DFT results

rhombohedral Bi1 Cs1 Na2 in R3̄m, neutral Cs vacancy, supercell size: 32 atoms
functional: r²SCAN
avg. 1NN radial relaxation around the defect (+ outward, − inward): -0.070 angstrom
maximum displacement of a host atom from its unrelaxed position: 0.329 angstrom

trigonal Ba3 Nb2 O9 Y1 in P3̄m1, neutral Ba vacancy (site 2 of 2), supercell size: 30 atoms
functional: r²SCAN
avg. 1NN radial relaxation around the defect (+ outward, − inward): 0.051 angstrom
maximum displacement of a host atom from its unrelaxed position: 0.112 angstrom

orthorhombic Al12 Nb1 Ti1 W2 in Pmmm, neutral Al vacancy (site 1 of 6), supercell size: 32 atoms
functional: r²SCAN
avg. 1NN radial relaxation around the defect (+ outward, − inward): -0.039 angstrom
maximum displacement of a host atom from its unrelaxed position: 0.085 angstrom

rhombohedral Al1 As1 Ga6 P6 in R3m, neutral P on the Ga site (site 5 of 6), supercell size: 42 atoms
functional: r²SCAN
avg. 1NN radial relaxation around the defect (+ outward, − inward): 0.053 angstrom
maximum displacement of a host atom from its unrelaxed position: 0.086 angstrom

tetragonal Fe4 Ga4 Y3 in I4̄2m, neutral Y vacancy, supercell size: 33 atoms
functional: r²SCAN
avg. 1NN radial relaxation around the defect (+ outward, − inward): -0.087 angstrom
maximum displacement of a host atom from its unrelaxed position: 0.903 angstrom

rhombohedral C3 Nb2 Zr2 in R3m, neutral Nb vacancy (3-fold site), supercell size: 28 atoms
functional: r²SCAN
avg. 1NN radial relaxation around the defect (+ outward, − inward): 0.078 angstrom
maximum displacement of a host atom from its unrelaxed position: 0.087 angstrom

rhombohedral ordered CdS₀.₁₂₅Se₀.₁₂₅Te₀.₇₅ in R3m, neutral S on the Te site (site 4 of 6), supercell size: 48 atoms
functional: HSE
avg. 1NN radial relaxation around the defect (+ outward, − inward): -0.223 angstrom
maximum displacement of a host atom from its unrelaxed position: 0.227 angstrom

rhombohedral Cl6 Li2 Rb1 Y1 in R3̄, neutral Cl vacancy, supercell size: 40 atoms
functional: r²SCAN
avg. 1NN radial relaxation around the defect (+ outward, − inward): 0.038 angstrom
maximum displacement of a host atom from its unrelaxed position: 0.179 angstrom

rhombohedral Br1 H1 N2 Sr4 in R3̄m, neutral Sr vacancy (3-fold site), supercell size: 32 atoms
functional: r²SCAN
avg. 1NN radial relaxation around the defect (+ outward, − inward): 0.240 angstrom
maximum displacement of a host atom from its unrelaxed position: 0.241 angstrom

cubic Ba3 Mg1 O1 in Pm3̄m, neutral O vacancy, supercell size: 40 atoms
functional: GGA-PBEsol
avg. 1NN radial relaxation around the defect (+ outward, − inward): 0.215 angstrom
maximum displacement of a host atom from its unrelaxed position: 0.215 angstrom

Pt8Cu in I4/mmm, neutral Pt vacancy (next to 2 Cu and 10 Pt), 27-atom cell
functional: r²SCAN
avg. 1NN radial relaxation around the defect (+ outward, − inward): -0.060 angstrom
maximum displacement of a host atom from its unrelaxed position: 0.083 angstrom

rhombohedral Ac1 K1 Se1 Te1 in R3m, neutral Ac on the K site, supercell size: 28 atoms
functional: r²SCAN
avg. 1NN radial relaxation around the defect (+ outward, − inward): -0.165 angstrom
maximum displacement of a host atom from its unrelaxed position: 0.210 angstrom

Sc2MoO6 in P42/mnm, neutral Mo vacancy, 36-atom cell
functional: r²SCAN
avg. 1NN radial relaxation around the defect (+ outward, − inward): -0.180 angstrom
maximum displacement of a host atom from its unrelaxed position: 2.132 angstrom

tetragonal B2 Cr3 in P4/mbm, neutral Cr on the B site, supercell size: 30 atoms
functional: r²SCAN
remark: doubtful: the result may have an error that comes from the set-up or the analysis
avg. 1NN radial relaxation around the defect (+ outward, − inward): 0.081 angstrom

monoclinic ordered Mg₀.₅Hg₀.₅SnSe₂ in P2/m, neutral Sn vacancy (site 1 of 2), supercell size: 32 atoms
functional: r²SCAN
avg. 1NN radial relaxation around the defect (+ outward, − inward): 0.082 angstrom
maximum displacement of a host atom from its unrelaxed position: 0.258 angstrom

rhombohedral Be3 Nb1 in R3̄m, neutral Be vacancy (site 3 of 3), supercell size: 48 atoms
functional: r²SCAN
avg. 1NN radial relaxation around the defect (+ outward, − inward): -0.012 angstrom
maximum displacement of a host atom from its unrelaxed position: 0.227 angstrom

cubic K2 O6 Ru1 Ti1 in Fm3̄m, neutral K vacancy, supercell size: 40 atoms
functional: r²SCAN
avg. 1NN radial relaxation around the defect (+ outward, − inward): -0.001 angstrom
maximum displacement of a host atom from its unrelaxed position: 0.041 angstrom

triclinic ordered PbS₀.₅Se₀.₃₇₅Te₀.₁₂₅ in P1̄, neutral Te on the S site (site 1 of 2), supercell size: 32 atoms
functional: r²SCAN
avg. 1NN radial relaxation around the defect (+ outward, − inward): 0.151 angstrom
maximum displacement of a host atom from its unrelaxed position: 0.170 angstrom

rhombohedral Ag1 Pt2 Sn4 in R3̄m, neutral Pt on the Sn site (6-fold site), supercell size: 28 atoms
functional: GGA-PBEsol
avg. 1NN radial relaxation around the defect (+ outward, − inward): -0.073 angstrom
maximum displacement of a host atom from its unrelaxed position: 0.246 angstrom

Fe5Pt4Pd in C2/m, neutral Pd-on-Pt antisite (next to 8 Fe and 4 Pt), 30-atom cell
functional: GGA-PBEsol
avg. 1NN radial relaxation around the defect (+ outward, − inward): 0.000 angstrom
maximum displacement of a host atom from its unrelaxed position: 0.019 angstrom

Sc10Ge3Te3 in P-62m, neutral Sc vacancy (next to 2 Ge, 10 Sc and 3 Te), 32-atom cell
functional: r²SCAN
avg. 1NN radial relaxation around the defect (+ outward, − inward): -0.007 angstrom
maximum displacement of a host atom from its unrelaxed position: 0.169 angstrom

Nb2RuSi2 in C2/m, neutral Si vacancy, 30-atom cell
functional: r²SCAN
avg. 1NN radial relaxation around the defect (+ outward, − inward): -0.073 angstrom
maximum displacement of a host atom from its unrelaxed position: 0.226 angstrom

tetragonal Cu2 In1 Pt9 in P4/mmm, neutral Cu on the Pt site (site 2 of 4), supercell size: 24 atoms
functional: r²SCAN
avg. 1NN radial relaxation around the defect (+ outward, − inward): -0.022 angstrom
maximum displacement of a host atom from its unrelaxed position: 0.037 angstrom

trigonal Ag1 Sb1 Te2 in P3̄m1, neutral Ag on the Sb site (site 2 of 2), supercell size: 36 atoms
functional: r²SCAN
avg. 1NN radial relaxation around the defect (+ outward, − inward): -0.038 angstrom
maximum displacement of a host atom from its unrelaxed position: 0.286 angstrom

cubic Cr1 Sb1 Se1 in P2₁3, neutral Se on the Cr site, supercell size: 24 atoms
functional: r²SCAN
avg. 1NN radial relaxation around the defect (+ outward, − inward): 0.193 angstrom
maximum displacement of a host atom from its unrelaxed position: 0.203 angstrom

HfZr in P-6m2, neutral Hf vacancy, under +3% of biaxial strain in the (0001) plane, 36-atom cell
functional: GGA-PBEsol
avg. 1NN radial relaxation around the defect (+ outward, − inward): -0.019 angstrom
maximum displacement of a host atom from its unrelaxed position: 0.044 angstrom

GaAl3Sb4 in P3m1, neutral Sb-on-Ga antisite, 32-atom cell
functional: r²SCAN
avg. 1NN radial relaxation around the defect (+ outward, − inward): 0.294 angstrom
maximum displacement of a host atom from its unrelaxed position: 1.200 angstrom

orthorhombic In1 Ir1 O8 Sc2 in Cmmm, neutral O vacancy (next to 1 In and 2 Sc), supercell size: 24 atoms
functional: r²SCAN
avg. 1NN radial relaxation around the defect (+ outward, − inward): 0.290 angstrom
maximum displacement of a host atom from its unrelaxed position: 0.394 angstrom

Sc2CuAl in P4/mmm, neutral Al vacancy, 32-atom cell
functional: r²SCAN
avg. 1NN radial relaxation around the defect (+ outward, − inward): -0.020 angstrom
maximum displacement of a host atom from its unrelaxed position: 0.092 angstrom

tetragonal Cu1 In2 Pd9 in P4/mmm, neutral Pd vacancy (site 4 of 4), supercell size: 24 atoms
functional: r²SCAN
avg. 1NN radial relaxation around the defect (+ outward, − inward): -0.042 angstrom
maximum displacement of a host atom from its unrelaxed position: 0.144 angstrom

trigonal Hg1 Mg1 S6 Zn4 in P3m1, neutral Mg on the Zn site (site 1 of 4), supercell size: 36 atoms
functional: HSE
avg. 1NN radial relaxation around the defect (+ outward, − inward): 0.068 angstrom
maximum displacement of a host atom from its unrelaxed position: 0.070 angstrom

SrNi2Ge in P63/mmc, neutral Ni vacancy, 32-atom cell
functional: r²SCAN
avg. 1NN radial relaxation around the defect (+ outward, − inward): 0.001 angstrom
maximum displacement of a host atom from its unrelaxed position: 0.156 angstrom